DFT results

Q: What does r2SCAN give for monoclinic Sn3GeSi8 in Cm (-2.25% uniaxial deformation along [001], cell otherwise fixed)?
A: The density of states within about 0.4 eV of the Fermi level is 0.083 states/eV per atom, the energy relative to the unstrained cell is 4.978 meV/atom and the uniaxial stress, positive in tension is -2.764 GPa.

Q: What does PBEsol give for Al3B4P5As2 in Imm2 (+1.5% biaxial strain in the (010) plane)?
A: The energy relative to the unstrained cell is 5.440 meV/atom and the mean in-plane stress, positive in tension is 3.764 GPa.

Task: estimate the rVV10 result for rhombohedral C4F6 in R-3m (at p = 1.5 GPa) (remark: doubtful).
Answer: electron effective mass 4.46 m_e

Q: What does r2SCAN give for tetragonal Rb2AgF5 in P4/mmm (-1.5% uniaxial deformation along [100], cell otherwise fixed)?
A: The density of states within about 0.2 eV of the Fermi level is 0.633 states/eV per atom, the energy relative to the unstrained cell is 0.894 meV/atom and the uniaxial stress, positive in tension is -0.563 GPa.

Q: What does WC give for hexagonal WCo3 in P-6m2?
A: The magnetic moment is 0.9 μB/atom.

Task: estimate the PBEsol result for rhombohedral V6AgSe8 in R-3.
Answer: bulk modulus 77 GPa

Q: What does r2SCAN give for Y6CSb2S3 in C2/m?
A: The calculated band gap is 0.0 eV.

Q: What does mBEEF give for tetragonal FeCo5Al4 in P4/mmm?
A: The magnetic moment is 0.6 μB/atom.

Task: estimate the PBEsol result for LiNbO3-type zinc tin trioxide ((11-20) in-plane biaxial strain of +1.5%).
Answer: hole mass (harmonic mean over directions) 2.122 m_e, energy relative to the unstrained cell 4.066 meV/atom and mean in-plane stress, positive in tension 4.022 GPa

Task: estimate the TASK result for tetragonal Cs2HfClBr5 in I4mm (remark: doubtful).
Answer: hole mass (harmonic mean over directions) 1.765 m_e

Task: estimate the r²SCAN+D3(BJ) result for MgZrO3 in P4mm (remark: doubtful).
Answer: hole mass (harmonic mean over directions) 1.525 m_e

Task: estimate the r2SCAN result for trigonal Cd5Hg3S8 in P3m1 ((11-20) in-plane biaxial strain of +0.8%).
Answer: electron effective mass 0.09 m_e

Task: estimate the r2SCAN result for 1T-VS2 in P-3m1 (at 4.5 GPa).
Answer: density of states within about 0.2 eV of the Fermi level 0.678 states/eV per atom and mean Fermi velocity 3.416 10⁵ m/s

Task: estimate the r2SCAN result for orthorhombic Al5P2AsSb2 in Imm2 (at p = 6 GPa) (remark: doubtful).
Answer: electron effective mass 0.46 m_e

Q: What does SevenNet-0 (machine-learned potential) give for RbPH in P1 (remark: doubtful: it relaxed to a cell whose proportions differ from the given one's by over 8%)?
A: The lowest optical phonon at the zone centre (negative if imaginary) is 42.94 cm⁻¹.

Task: estimate the r2SCAN result for cubic GeC2P4 in Pn-3m.
Answer: volume 65 Å³/atom